First-principles data

Formula & Symmetry & expt. & Theory & Remark & Result \\
\hline
hexagonal Ti (0001)/B3 AlSb (111)B contact & - & Ti on AlSb: Schottky barrier for holes = 0.53 eV (p-type) & r2SCAN+rVV10 with HSE06 band edges & this method failed a lab check: a barrier's change between two metals on one substrate & n-type Schottky barrier 1.36 eV; p-type Schottky barrier 0.198 eV \\
P-6m2 TaN(11-20) on Pnma TlAgTe(001) & - & - & r2SCAN+rVV10 & this method failed a lab check: work of separation & work of separation per unit area 1.85 J/m^2 \\
tantalum vanadium carbide TaVC & P3m1 & - & r2SCAN & - & calculated density 10.92 g/cm³; signed distance to the hull of all other phases (positive above) 58 meV per atom; cohesive energy 7.32 eV atom⁻¹; N(EF) 0.30 per eV per atom \\
Ba3ThN2Br & R3m & - & r2SCAN+rVV10 & - & bulk elastic modulus 43 GPa \\
cubic RbCl (100)/γ-Ca2GeO4 (101) & - & - & r2SCAN+rVV10 & - & work of separation per unit area 0.746 J/m^2; shortest distance across the interface 2.65 Å; interfacial dipole shift 0.439 eV \\
trigonal SnSe2 (0001)/orthorhombic MoO3 (100) & - & - & r2SCAN+rVV10 & - & work of separation per unit area 0.176 J/m^2; shortest distance across the interface 3.08 Å; interfacial dipole shift -0.661 eV \\
full-Heusler Co2FeAl (111)/trigonal BaMg2Sb2 (0001) contact & - & - & r2SCAN+rVV10 with HSE06 band edges & this method failed a lab check: a barrier's change between two metals on one substrate & n-type Schottky barrier 0.332 eV; p-type Schottky barrier 0.834 eV \\
cubic NaCl (100)/B2 TlCl (110), lattice match 2 & - & - & r2SCAN+rVV10 & - & work of separation per unit area 0.271 J/m^2; shortest distance across the interface 2.96 Å; interfacial dipole shift 0.0586 eV \\
orthorhombic YF3 (010)/cubic BaSe (100) & - & - & r2SCAN+rVV10 & - & work of separation per unit area 0.405 J/m^2; shortest distance across the interface 2.69 Å; interfacial dipole shift 0.470 eV \\
L12 NbRh3 (100)/trigonal Mg3Sb2 (0001) & - & - & r2SCAN+rVV10 & - & shortest distance across the interface 2.54 Å; interfacial dipole shift 2.02 eV \\
cubic ZnTe (100)/antiferroelectric PbZrO3 (001) heterojunction & - & - & r2SCAN+rVV10 with HSE06 band edges & - & VBM of ZnTe relative to PbZrO3 1.56 eV; CBM of ZnTe relative to PbZrO3 0.0576 eV \\
cubic SrF2 (111)/trigonal HfS2 (0001), lattice match 2 & - & - & r2SCAN+rVV10 & - & work of separation per unit area 0.233 J/m^2; shortest distance across the interface 2.89 Å; interfacial dipole shift -0.0212 eV \\